Relaxed structures from a DFT study of a Ga vacancy near the interface of Al2SiO5 on GaN(0001)

They can include metastable forms and reference structures, such as a clean host or a free molecule. Learned potentials proposed many of the starting structures, and made any amorphous part.

A periodic cell (Al30Ga74H4N75O76Si15, charge +1, net moment 2 μB), relaxed in r2SCAN:
274
Lattice="11.4785 0 0 -0.4415 11.47 0 0.5053 -0.5656 23.5528" pbc="T T T"
N 3.59 0.923 0.025
N 7.243 8.607 0.038
N 0.999 10.135 0.033
N 0.472 1.665 0.056
N 2.697 3.962 0.076
N 8.079 5.552 0.076
N 10.291 7.846 0.052
N 9.388 10.875 0.069
Ga 8.462 0.724 0.489
Ga 5.386 1.492 0.489
Ga 7.572 3.727 0.531
Ga 3.638 7.537 0.513
Ga 5.849 9.838 0.541
Ga 10.689 3.005 0.637
Ga 4.508 4.509 0.562
Ga 1.42 5.294 0.617
Ga 9.888 6.004 0.586
Ga 6.701 6.829 0.6
Ga 0.592 8.332 0.646
Ga 2.822 10.553 0.578
Ga 2.246 2.192 0.679
Ga 8.948 9.083 0.701
Ga -0.324 11.38 0.708
N 8.474 0.684 2.478
N 5.398 1.443 2.477
N 7.598 3.733 2.502
N 4.513 4.49 2.538
N 3.618 7.566 2.518
N 5.846 9.881 2.514
N 2.761 10.617 2.549
N 2.295 2.191 2.609
N 10.692 2.981 2.59
N 1.434 5.295 2.577
N 9.838 6.041 2.551
N 6.73 6.808 2.59
N 0.569 8.333 2.585
N 8.959 9.098 2.622
N -0.341 11.378 2.63
Ga 5.835 3.225 3.148
Ga 8.056 5.52 3.131
Ga 4.948 6.285 3.118
Ga 6.717 0.185 3.157
Ga 3.645 0.923 3.187
Ga 0.531 1.701 3.24
Ga 8.914 2.465 3.162
Ga 2.754 3.994 3.183
Ga 11.149 4.767 3.202
Ga 1.891 7.062 3.222
Ga 10.282 7.816 3.214
Ga 7.162 8.595 3.157
Ga 4.082 9.341 3.162
Ga 1.009 10.116 3.227
Ga 9.357 10.896 3.212
N 6.72 0.19 5.128
N 8.93 2.453 5.127
N 5.833 3.222 5.119
N 8.226 5.358 5.061
N 4.731 6.227 5.051
N 7.219 8.827 5.082
N 4.067 9.358 5.138
N 3.63 0.931 5.152
N 0.539 1.697 5.191
N 2.742 3.98 5.15
N 11.159 4.757 5.156
N 1.872 7.064 5.177
N 10.284 7.832 5.172
N 0.991 10.124 5.181
N 9.377 10.897 5.165
Ga 11.585 -0.084 5.832
Ga 8.486 0.68 5.795
Ga 5.383 1.451 5.781
Ga 2.309 2.202 5.814
Ga 10.691 2.977 5.787
Ga 7.581 3.689 5.786
Ga 4.511 4.466 5.794
Ga 1.447 5.272 5.798
Ga 9.869 6.057 5.797
Ga 3.63 7.606 5.821
Ga 0.568 8.352 5.832
Ga 8.979 9.105 5.816
Ga 5.79 9.894 5.81
Ga 2.749 10.627 5.822
N 8.498 0.684 7.744
N 5.378 1.466 7.728
N 10.697 2.978 7.738
N 7.598 3.722 7.725
N 4.501 4.505 7.733
N 1.44 5.275 7.745
N 9.843 6.042 7.726
N 5.816 9.879 7.748
N 11.57 -0.095 7.797
N 2.305 2.201 7.783
N 3.639 7.57 7.752
N 0.567 8.36 7.784
N 8.941 9.097 7.755
N 2.748 10.615 7.787
N 6.703 6.799 7.953
Ga 8.084 5.502 8.309
Ga 6.715 0.21 8.354
Ga 3.638 0.921 8.421
Ga 0.523 1.696 8.403
Ga 8.943 2.465 8.385
Ga 5.818 3.245 8.384
Ga 2.745 3.997 8.406
Ga 11.162 4.753 8.37
Ga 4.894 6.268 8.428
Ga 1.88 7.057 8.404
Ga 10.279 7.826 8.385
Ga 7.163 8.63 8.36
Ga 4.063 9.332 8.448
Ga 9.357 10.876 8.438
Ga 0.991 10.14 8.485
N 8.078 5.542 10.238
N 6.709 0.227 10.272
N 8.947 2.486 10.341
N 5.811 3.264 10.322
N 11.168 4.753 10.316
N 1.893 7.052 10.333
N 10.306 7.813 10.315
N 7.14 8.571 10.302
N 3.636 0.912 10.389
N 0.5 1.691 10.363
N 2.739 4.002 10.371
N 4.924 6.254 10.38
N 4.066 9.297 10.392
N 9.308 10.854 10.413
N 0.978 10.17 10.496
Ga 2.284 2.201 10.898
Ga 7.596 3.788 10.866
Ga 9.835 6.038 10.87
Ga 6.714 6.773 10.893
Ga 5.836 9.887 10.907
Ga 8.436 0.71 10.977
Ga 5.4 1.463 10.952
Ga 10.698 3.004 10.992
Ga 1.432 5.298 10.98
Ga 0.582 8.322 10.961
Ga 8.908 9.017 11.015
Ga 11.486 -0.064 11.064
Ga 4.495 4.5 11.071
Ga 3.63 7.526 11.137
Ga 2.812 10.591 11.134
H 8.975 8.635 12.492
O 6.026 10.357 12.608
O 7.569 3.831 12.709
O 9.79 5.674 12.709
O 6.839 6.407 12.677
O 8.35 1.085 12.84
O 5.453 1.815 12.806
O 2.232 2.087 12.756
O 0.962 8.179 12.762
O 11.087 0.372 12.911
O 11.099 3.156 12.891
O 4.155 4.157 12.929
O 1.183 5.451 12.876
O 3.568 7.072 12.908
O 3.314 10.421 12.892
Al 7.111 2.259 13.419
Al 0.615 1.778 13.528
Al 11.134 4.83 13.507
Al 8.189 5.43 13.519
Al 3.863 2.234 13.617
Al 2.155 6.648 13.813
Al 9.506 0.181 13.897
O 8.141 10.09 14.022
Si 6.453 10.081 14.102
Si 0.551 8.821 14.191
Al 6.345 7.045 14.285
O 1.33 10.208 14.442
Si 2.873 10.787 14.387
Si 4.28 4.758 14.464
O 10.489 8.881 14.468
O 3.459 0.885 14.648
O 8.121 7.033 14.622
O 5.933 8.653 14.619
O 5.567 5.593 14.849
O 8.772 4.473 14.88
Al 8.835 8.628 14.863
O 7.114 2.409 15.087
O 4.089 3.245 15.148
O 2.953 5.51 15.115
O 1.156 7.543 15.091
O 6.474 -0.273 15.158
O 0.79 1.74 15.2
O 11.2 5.248 15.28
O 9.732 0.76 15.472
O 3.554 10.273 15.848
Si 9.767 4.758 16.044
Al 0.097 6.76 16.445
O 8.628 9.227 16.433
Al 1.068 0.839 16.585
Si 6.678 2.447 16.582
Al 5.614 -0.369 16.652
O 5.312 1.528 16.848
Al 3.636 2.407 16.769
O 10.109 3.378 16.881
O 0.759 10.59 16.879
Al 9.499 1.373 17.018
O 1.771 3.52 16.994
Al 2.779 5.052 16.984
O 9.693 6.121 16.963
O 6.617 3.902 17.223
O 2.695 0.987 17.31
O 1.462 6.19 17.43
O 11.154 8.16 17.403
Al 2.657 10.644 17.397
O 7.781 1.613 17.528
Al 0.238 3.251 17.733
O 3.892 6.623 17.697
O 6.708 6.798 17.731
O 4.016 3.897 17.757
Si 8.144 9.707 17.841
O 6.531 10.135 17.756
O 11.311 1.398 17.895
Si 0.389 9.434 17.974
O 9.366 -0.274 18.237
Al 8.429 6.747 18.231
O 2.023 9.066 18.197
O 4.212 10.814 18.217
Al 2.412 7.339 18.45
Si 5.32 6.911 18.525
Al 5.571 4.092 18.596
O 8.434 8.454 18.841
O 11.319 4.107 19.199
Al 5.444 10.075 19.218
O 11.242 10.197 19.217
Al 10.75 0.152 19.258
O 8.818 5.316 19.275
O 4.964 8.312 19.294
Al 7.541 1.724 19.38
O 9.162 2.545 19.454
O 6.205 2.82 19.638
O 5.389 5.594 19.552
Si 9.748 4.095 19.673
O 7.095 0.076 19.955
O 2.073 6.967 20.053
O 10.681 0.9 20.909
O 5.356 10.03 21.084
O 1.751 -0.37 21.298
O 7.661 1.959 21.345
O 1.416 2.563 21.295
O 10.103 3.819 21.303
O 2.332 4.721 21.296
O 9.393 7.298 21.294
O 6.362 7.493 21.343
O 8.049 9.863 21.346
O 4.611 2.602 21.411
O 0.238 8.648 21.444
O 2.935 9.046 21.355
Al 9.434 2.139 21.533
Si 6.241 2.926 21.502
Al 0.459 4.227 21.536
O 6.7 4.47 21.503
Al 5.677 5.871 21.488
O 0.286 6.02 21.462
Si 2.425 6.348 21.489
O 4.058 6.674 21.506
Al 4.614 8.435 21.502
Si 6.761 10.809 21.473
Al 7.938 8.142 21.676
Al 0.832 0.989 21.752
Al 3.05 3.198 21.779
Si 10.881 7.315 21.845
Si 1.525 9.592 21.805
H 4.046 0.359 22.557
H 8.543 4.999 22.607
H 9.897 10.236 22.602
N 7.182 -0.342 23.253
N 9.469 1.931 23.43
N 6.315 2.686 23.413
N 2.317 6.519 23.364
N 11.698 4.166 23.498
N 5.48 5.715 23.533
N 4.633 8.738 23.482

A periodic cell (Al30Ga74H4N75O76Si15, charge -1, net moment 2 μB), relaxed in r2SCAN:
274
Lattice="11.4785 0 0 -0.4415 11.47 0 0.5053 -0.5656 23.5528" pbc="T T T"
N 3.594 0.919 0.032
N 7.246 8.601 0.034
N 1.002 10.131 0.038
N 0.475 1.659 0.062
N 2.702 3.958 0.083
N 8.086 5.546 0.06
N 10.292 7.844 0.053
N 9.39 10.869 0.073
Ga 8.467 0.72 0.509
Ga 5.392 1.49 0.502
Ga 3.646 7.53 0.541
Ga 7.579 3.728 0.551
Ga 4.516 4.509 0.579
Ga 1.424 5.289 0.641
Ga 9.884 6.001 0.613
Ga 6.71 6.816 0.619
Ga 5.855 9.826 0.563
Ga 2.825 10.55 0.599
Ga 2.251 2.189 0.697
Ga 10.693 3 0.66
Ga 0.592 8.325 0.661
Ga 8.946 9.076 0.719
Ga -0.324 11.374 0.725
N 8.48 0.678 2.484
N 5.404 1.436 2.478
N 7.603 3.726 2.496
N 4.523 4.489 2.54
N 9.846 6.039 2.549
N 3.628 7.559 2.526
N 5.854 9.871 2.521
N 2.301 2.189 2.618
N 10.697 2.977 2.599
N 1.441 5.291 2.586
N 6.74 6.797 2.569
N 0.576 8.328 2.59
N 8.959 9.089 2.628
N 2.766 10.613 2.558
N -0.338 11.373 2.639
Ga 6.723 0.175 3.176
Ga 3.654 0.921 3.204
Ga 8.912 2.467 3.19
Ga 5.849 3.224 3.166
Ga 2.767 3.996 3.207
Ga 11.147 4.77 3.232
Ga 8.065 5.512 3.225
Ga 4.977 6.284 3.154
Ga 1.901 7.058 3.242
Ga 10.283 7.804 3.235
Ga 7.164 8.564 3.193
Ga 4.091 9.334 3.183
Ga 1.012 10.109 3.245
Ga 9.356 10.884 3.236
Ga 0.534 1.698 3.259
N 6.721 0.18 5.137
N 8.935 2.429 5.137
N 5.847 3.218 5.12
N 8.16 5.423 5.083
N 4.752 6.237 5.064
N 7.21 8.8 5.096
N 4.072 9.357 5.148
N 3.639 0.928 5.161
N 0.548 1.69 5.202
N 2.763 3.979 5.162
N 11.185 4.755 5.169
N 1.881 7.066 5.186
N 10.288 7.82 5.178
N 0.996 10.118 5.191
N 9.38 10.876 5.179
Ga 11.581 -0.092 5.838
Ga 8.492 0.675 5.8
Ga 5.402 1.458 5.785
Ga 2.318 2.206 5.818
Ga 10.687 2.982 5.782
Ga 7.616 3.771 5.757
Ga 4.545 4.485 5.799
Ga 1.454 5.269 5.804
Ga 9.791 6.021 5.769
Ga 3.651 7.594 5.833
Ga 0.56 8.335 5.837
Ga 8.958 9.072 5.825
Ga 5.808 9.87 5.827
Ga 2.757 10.622 5.83
N 5.383 1.467 7.734
N 10.701 2.978 7.739
N 7.602 3.731 7.719
N 4.504 4.511 7.738
N 9.836 6.04 7.72
N 11.57 -0.095 7.804
N 8.5 0.686 7.751
N 2.307 2.204 7.788
N 1.442 5.277 7.754
N 6.678 6.825 7.848
N 3.633 7.575 7.762
N 0.567 8.359 7.791
N 8.936 9.096 7.765
N 5.82 9.883 7.764
N 2.749 10.618 7.797
Ga 8.015 5.571 8.247
Ga 6.719 0.203 8.353
Ga 3.645 0.926 8.416
Ga 0.523 1.7 8.395
Ga 8.933 2.484 8.365
Ga 5.833 3.258 8.364
Ga 2.758 4.008 8.398
Ga 11.147 4.766 8.351
Ga 4.965 6.297 8.39
Ga 1.889 7.06 8.404
Ga 10.269 7.815 8.369
Ga 7.145 8.562 8.358
Ga 4.074 9.33 8.448
Ga 9.349 10.866 8.431
Ga 0.991 10.136 8.479
N 8.083 5.543 10.222
N 6.713 0.236 10.277
N 8.951 2.493 10.334
N 5.814 3.268 10.315
N 11.173 4.756 10.312
N 1.896 7.06 10.342
N 10.308 7.814 10.309
N 7.156 8.597 10.336
N 3.639 0.917 10.39
N 0.505 1.694 10.366
N 2.741 4.004 10.37
N 4.918 6.26 10.38
N 4.074 9.305 10.401
N 9.314 10.865 10.412
N 0.98 10.171 10.501
Ga 7.602 3.805 10.838
Ga 9.824 6.036 10.84
Ga 6.719 6.78 10.842
Ga 5.405 1.473 10.94
Ga 2.288 2.207 10.889
Ga 5.853 9.893 10.914
Ga 8.443 0.723 10.959
Ga 10.698 3.01 10.971
Ga 4.502 4.513 11.045
Ga 1.435 5.302 10.96
Ga 0.576 8.322 10.956
Ga 8.917 9.024 11.02
Ga 11.487 -0.061 11.051
Ga 3.644 7.524 11.129
Ga 2.817 10.595 11.122
H 9.101 8.696 12.503
O 5.979 10.394 12.624
O 7.57 3.838 12.695
O 9.794 5.684 12.701
O 6.839 6.417 12.653
O 8.347 1.097 12.836
O 5.449 1.826 12.805
O 2.231 2.091 12.757
O 0.948 8.19 12.776
O 11.085 0.376 12.912
O 11.099 3.163 12.89
O 4.148 4.167 12.922
O 1.19 5.463 12.87
O 3.566 7.104 12.921
O 3.29 10.454 12.897
Al 7.108 2.274 13.404
Al 0.61 1.783 13.515
Al 11.139 4.842 13.481
Al 8.183 5.441 13.484
Al 3.863 2.253 13.606
Al 2.144 6.674 13.799
Al 9.499 0.189 13.882
O 8.126 10.102 14.008
Si 6.438 10.095 14.099
Al 6.341 7.056 14.247
Si 0.544 8.836 14.203
Si 4.272 4.778 14.448
Si 2.864 10.812 14.39
O 10.49 8.906 14.515
O 1.324 10.224 14.458
O 8.117 7.05 14.604
O 5.93 8.66 14.612
O 3.458 0.911 14.665
O 5.555 5.616 14.839
Al 8.822 8.644 14.843
O 8.728 4.496 14.875
O 7.1 2.407 15.079
O 4.088 3.265 15.143
O 2.944 5.523 15.108
O 1.149 7.554 15.102
O 6.475 -0.276 15.181
O 0.777 1.725 15.192
O 11.184 5.252 15.263
O 9.72 0.748 15.469
O 3.544 10.287 15.853
Si 9.748 4.762 16.018
Al 0.088 6.758 16.442
O 8.604 9.236 16.42
Al 1.048 0.812 16.569
Si 6.658 2.442 16.572
Al 5.602 -0.365 16.66
Al 3.607 2.404 16.742
O 5.29 1.527 16.843
O 10.094 3.364 16.831
O 1.771 3.515 16.947
O 0.748 10.57 16.886
Al 9.479 1.382 17.006
Al 2.777 5.051 16.964
O 9.688 6.114 16.956
O 6.593 3.896 17.218
O 2.671 0.979 17.307
O 1.457 6.183 17.424
O 11.148 8.142 17.43
Al 2.646 10.641 17.403
O 7.759 1.605 17.518
Al 11.708 3.242 17.671
O 3.887 6.615 17.691
O 6.707 6.785 17.737
O 3.994 3.886 17.757
Si 8.135 9.705 17.835
O 6.521 10.134 17.768
O 11.3 1.392 17.872
Si 0.38 9.422 17.989
O 9.355 -0.276 18.236
Al 8.428 6.736 18.23
O 2.017 9.058 18.207
O 4.2 10.813 18.227
Si 5.316 6.899 18.524
Al 2.407 7.325 18.453
Al 5.55 4.078 18.597
O 8.438 8.447 18.825
O 11.312 4.108 19.122
Al 5.435 10.065 19.224
O 11.232 10.204 19.22
Al 10.739 0.161 19.251
O 8.824 5.305 19.27
O 4.959 8.306 19.276
Al 7.543 1.726 19.381
O 9.17 2.537 19.408
O 5.375 5.583 19.548
O 6.199 2.812 19.632
Si 9.765 4.08 19.643
O 7.088 0.082 19.969
O 2.07 6.954 20.057
O 10.684 0.901 20.904
O 5.355 10.018 21.084
O 1.748 -0.377 21.299
O 7.682 1.983 21.329
O 1.42 2.559 21.303
O 10.134 3.797 21.269
O 2.334 4.718 21.306
O 9.396 7.303 21.287
O 6.362 7.49 21.335
O 8.046 9.852 21.333
O 4.613 2.607 21.407
O 0.245 8.638 21.442
O 2.935 9.044 21.354
Si 6.246 2.929 21.512
O 6.701 4.473 21.489
Al 5.675 5.869 21.508
O 0.276 6.01 21.46
Si 2.43 6.345 21.499
O 4.059 6.676 21.5
Al 4.612 8.432 21.531
Si 6.761 10.798 21.48
Al 9.446 2.135 21.552
Al 0.467 4.224 21.582
Al 7.937 8.134 21.69
Al 0.835 0.984 21.762
Al 3.054 3.196 21.794
Si 1.527 9.587 21.817
Si 10.88 7.309 21.853
H 4.048 0.354 22.564
H 8.552 4.994 22.594
H 9.901 10.229 22.607
N 7.187 -0.344 23.25
N 9.477 1.926 23.433
N 6.321 2.684 23.404
N 2.32 6.516 23.367
N 11.701 4.161 23.511
N 5.483 5.711 23.522
N 4.635 8.733 23.489

A periodic cell (Al30Ga74H4N75O76Si15, charge +2, net moment 1 μB), relaxed in r2SCAN:
274
Lattice="11.4785 0 0 -0.4415 11.47 0 0.5053 -0.5656 23.5528" pbc="T T T"
N 3.615 0.923 0.043
N 8.101 5.538 0.046
N 10.332 7.84 0.042
N 1.041 10.136 0.03
N 0.498 1.666 0.055
N 2.721 3.957 0.095
N 9.425 10.87 0.058
N 4.982 6.276 0.369
Ga 8.505 0.727 0.481
Ga 5.417 1.466 0.498
Ga 7.59 3.709 0.519
Ga 10.716 3.002 0.643
Ga 1.456 5.296 0.646
Ga 9.916 6 0.595
Ga 6.795 6.842 0.628
Ga 3.609 7.593 0.561
Ga 5.918 9.842 0.552
Ga 2.843 10.578 0.614
Ga 2.265 2.184 0.7
Ga 4.5 4.433 0.659
Ga 0.618 8.34 0.662
Ga 8.979 9.082 0.682
Ga -0.294 11.381 0.707
N 8.5 0.682 2.469
N 5.424 1.431 2.484
N 7.618 3.728 2.493
N 9.859 6.039 2.546
N 5.88 9.874 2.514
N 2.314 2.189 2.624
N 10.714 2.98 2.59
N 4.527 4.475 2.608
N 1.459 5.295 2.595
N 6.77 6.806 2.609
N 3.639 7.577 2.55
N 0.59 8.334 2.592
N 8.981 9.095 2.604
N 2.785 10.617 2.566
N -0.316 11.374 2.627
Ga 8.087 5.502 3.143
Ga 4.98 6.287 3.144
Ga 6.747 0.181 3.166
Ga 3.668 0.926 3.207
Ga 8.935 2.461 3.164
Ga 5.868 3.208 3.173
Ga 2.76 3.986 3.227
Ga 11.169 4.764 3.212
Ga 1.905 7.063 3.248
Ga 10.299 7.815 3.219
Ga 7.195 8.598 3.176
Ga 4.114 9.353 3.189
Ga 1.028 10.116 3.244
Ga 9.38 10.893 3.211
Ga 0.547 1.696 3.251
N 6.736 0.186 5.131
N 8.945 2.445 5.125
N 5.851 3.216 5.133
N 8.252 5.338 5.062
N 4.758 6.235 5.076
N 7.232 8.833 5.092
N 3.644 0.93 5.164
N 0.551 1.693 5.195
N 2.753 3.98 5.177
N 11.172 4.755 5.16
N 1.885 7.065 5.191
N 10.295 7.83 5.171
N 4.084 9.361 5.152
N 1.005 10.122 5.189
N 9.389 10.889 5.162
Ga 11.595 -0.086 5.84
Ga 8.5 0.674 5.801
Ga 5.398 1.444 5.795
Ga 2.318 2.197 5.829
Ga 10.703 2.973 5.793
Ga 7.599 3.679 5.797
Ga 4.528 4.464 5.808
Ga 1.455 5.273 5.816
Ga 9.882 6.056 5.806
Ga 3.641 7.61 5.84
Ga 0.576 8.352 5.844
Ga 8.993 9.102 5.83
Ga 5.804 9.896 5.829
Ga 2.76 10.628 5.838
N 8.501 0.681 7.746
N 5.385 1.46 7.736
N 10.7 2.975 7.74
N 7.603 3.719 7.729
N 4.505 4.504 7.74
N 9.844 6.042 7.729
N 11.573 -0.098 7.799
N 2.307 2.198 7.789
N 1.441 5.278 7.755
N 3.64 7.574 7.765
N 0.566 8.36 7.79
N 8.944 9.095 7.763
N 5.821 9.878 7.762
N 2.751 10.613 7.798
N 6.7 6.802 7.959
Ga 8.083 5.502 8.308
Ga 6.722 0.207 8.371
Ga 3.643 0.921 8.428
Ga 0.525 1.693 8.407
Ga 8.947 2.462 8.39
Ga 5.822 3.241 8.386
Ga 2.746 3.996 8.407
Ga 11.161 4.751 8.373
Ga 4.894 6.269 8.435
Ga 1.879 7.062 8.415
Ga 10.281 7.825 8.397
Ga 7.167 8.63 8.381
Ga 9.359 10.875 8.441
Ga 4.067 9.334 8.465
Ga 0.992 10.138 8.494
N 8.067 5.541 10.237
N 6.709 0.224 10.289
N 8.942 2.485 10.343
N 5.807 3.26 10.319
N 11.16 4.751 10.313
N 1.884 7.059 10.342
N 10.3 7.812 10.325
N 7.139 8.575 10.323
N 3.634 0.916 10.389
N 0.496 1.686 10.365
N 2.73 4.001 10.365
N 4.916 6.259 10.382
N 4.064 9.303 10.408
N 9.304 10.855 10.407
N 0.972 10.166 10.503
Ga 2.278 2.201 10.896
Ga 7.589 3.785 10.863
Ga 9.826 6.035 10.868
Ga 6.705 6.774 10.894
Ga 5.834 9.889 10.935
Ga 8.439 0.71 10.984
Ga 5.397 1.462 10.956
Ga 10.693 3.001 10.985
Ga 1.425 5.299 10.968
Ga 0.573 8.323 10.979
Ga 8.911 9.024 11.026
Ga 11.477 -0.069 11.064
Ga 4.489 4.5 11.052
Ga 3.624 7.53 11.14
Ga 2.803 10.6 11.132
H 9.02 8.7 12.513
O 5.986 10.352 12.645
O 7.55 3.822 12.706
O 9.77 5.661 12.704
O 6.814 6.4 12.677
O 8.342 1.071 12.848
O 5.445 1.81 12.812
O 2.221 2.069 12.755
O 0.919 8.186 12.798
O 11.061 0.355 12.907
O 11.091 3.147 12.883
O 4.139 4.156 12.896
O 1.155 5.467 12.852
O 3.535 7.092 12.911
O 3.279 10.49 12.899
Al 7.106 2.252 13.421
Al 0.594 1.759 13.51
Al 11.125 4.822 13.483
Al 8.166 5.431 13.505
Al 3.854 2.241 13.6
Al 2.099 6.685 13.79
Al 9.486 0.157 13.911
Si 6.416 10.064 14.137
O 8.102 10.075 14.061
Si 0.509 8.842 14.227
Al 6.327 7.039 14.286
Si 4.237 4.775 14.421
O 1.293 10.236 14.447
Si 2.832 10.825 14.393
O 10.453 8.921 14.541
O 8.106 7.034 14.609
O 5.893 8.635 14.648
O 3.446 0.925 14.693
O 5.511 5.609 14.844
O 8.691 4.47 14.879
Al 8.796 8.626 14.905
O 2.883 5.495 15.047
O 7.126 2.329 15.097
O 4.069 3.264 15.117
O 1.108 7.554 15.119
O 6.447 -0.309 15.217
O 0.738 1.67 15.179
O 11.163 5.22 15.255
O 9.703 0.695 15.506
O 3.5 10.276 15.844
Si 9.728 4.726 16.007
Al 11.528 6.735 16.456
O 8.524 9.147 16.5
Al 0.963 0.752 16.56
Si 6.638 2.409 16.573
Al 5.522 -0.337 16.66
Al 3.514 2.356 16.669
O 5.251 1.518 16.847
O 10.056 3.331 16.819
O 1.717 3.47 16.852
Al 2.701 5.004 16.876
O 9.677 6.088 16.936
O 0.672 10.51 16.884
Al 9.439 1.35 17.032
O 6.533 3.883 17.167
O 2.6 0.933 17.282
O 1.43 6.15 17.415
Al 2.567 10.607 17.378
O 3.858 6.58 17.465
O 6.738 6.819 17.532
O 11.089 8.093 17.485
O 7.736 1.646 17.591
Al 11.679 3.215 17.632
O 3.894 3.839 17.715
O 11.266 1.376 17.881
Si 8.106 9.696 17.909
O 6.509 10.189 17.892
Si 0.332 9.38 18.017
O 9.356 -0.304 18.24
Al 8.431 6.758 18.163
Si 5.301 6.889 18.208
O 1.979 9.019 18.191
O 4.126 10.778 18.209
Al 2.435 7.296 18.381
Al 5.448 4.011 18.493
O 8.372 8.418 18.905
O 11.328 4.179 19.038
O 4.881 8.186 19.091
Al 5.285 9.883 19.131
Al 10.724 0.15 19.269
O 8.795 5.343 19.271
O 5.369 5.605 19.295
O 11.216 10.186 19.252
Al 7.564 1.926 19.45
O 9.226 2.605 19.43
Si 9.811 4.158 19.618
O 6.145 2.939 19.682
O 2.243 6.931 20.013
O 7.414 0.363 20.24
O 10.697 0.939 20.905
O 5.483 10.008 20.933
Al 5.605 6.018 20.99
O 10.227 3.889 21.245
O 1.768 -0.356 21.296
O 1.444 2.578 21.311
O 2.438 4.706 21.316
O 9.485 7.238 21.279
O 6.397 7.528 21.254
O 3.009 9.115 21.336
O 7.729 2.49 21.378
O 0.325 8.633 21.425
O 8.141 9.817 21.357
Al 9.476 2.23 21.511
O 4.599 2.396 21.456
O 0.462 6.053 21.474
Si 2.44 6.337 21.491
Si 6.877 10.792 21.457
Si 6.146 2.993 21.578
Al 0.543 4.228 21.586
O 4.111 6.712 21.594
Al 8.015 8.102 21.606
Al 4.647 8.502 21.618
Al 0.843 1 21.746
O 6.156 4.611 21.725
Al 3.098 3.156 21.798
Si 10.966 7.312 21.844
Si 1.579 9.616 21.803
H 4.075 0.386 22.575
H 8.605 5.01 22.578
H 9.926 10.239 22.591
N 7.224 -0.36 23.237
N 9.5 1.937 23.41
N 2.353 6.527 23.385
N 6.309 2.679 23.459
N 11.735 4.173 23.513
N 7.784 8.021 23.542
N 4.679 8.769 23.512
